Computed values

Within rev-vdW-DF2, Ga substituting for one Mo atom at a depth of 4.6 Å in Mo(100) (remark: run without spin, though it may be magnetic) is found to have a Δz of Ga from the topmost clean-surface atoms (positive outward) of -4.60 angstrom, an off-centre displacement of the gallium atom of 0.00 angstrom, a Ga–Mo nearest-neighbour distance of 2.75 angstrom, a Bader effective charge of Ga of -0.19 e and a maximum displacement of the host atoms of 0.07 angstrom.